Calculated properties

monoclinic LaCOB (Ca4LaO(BO3)3) (space group Cm, monoclinic) was studied in PBE+D3, where its energy of formation equals -3.05 eV/atom.
GdAs (space group Fm-3m) was studied in optB88-vdW, where its energy of formation equals -1.61 eV/atom. As measured, it has a formation enthalpy of -74.4 kcal/mol (NaCl structure).
AlB2-type HfB2 (space group P6/mmm) was studied in r2SCAN+D3, where its energy of formation equals -1.10 eV/atom. In experiments on HfB2 (P6/mmm), the formation enthalpy is -328.9 kJ/mol, or -1.136 eV/atom (hexagonal, 298 K).
jamesonite (Pb4FeSb6S14) was studied in revPBE+D3 (remark: D3 may have made this false), where its energy of formation equals -0.45 eV/atom.
tetragonal Ag3CuS2 (space group I41/amd, tetragonal) was studied in PBE0, where its energy of formation equals -0.17 eV/atom.
Within DFT (r2SCAN), tetragonal Zn3P2S8 (space group P-4n2, tetragonal) is found to have an energy of formation of -0.58 eV/atom.
orthorhombic perovskite sodium manganese trifluoride was studied in optB86b-vdW, where its energy of formation equals -2.63 eV/atom.
Within DFT (LDA), trigonal Cs3Bi2I6Cl3 (space group P-3m1, trigonal) is found to have an energy of formation of -1.18 eV/atom.